DFT results

## Al6PAs5 (P-4m2), neutral aluminum-site vacancy (site 1 of 3), supercell size: 48 atoms
PBEsol results
remark: doubtful: the cells may differ in a second way, such as a distortion that only some of them made, so their differences needn't come from the stated change
calculated width of the largest electronic gap close to E_F: 0.985 eV

## Pb3O4 (P42/mbc), Ag substituting for Pb (3-fold site), 1 in 12
r²SCAN+rVV10 results
calculated width of the largest electronic gap close to E_F: 0.580 eV
calculated electronic gap between occupied and empty levels: 0.580 eV
expt.: undoped Pb3O4 (red lead, P42/mbc): band gap 2.25 eV